Simulation summary

r²SCAN predicts that Gd2SCl4 (space group C2/c) has a highest spin magnetic moment among all atomic sites of 6.997 Bohr magnetons.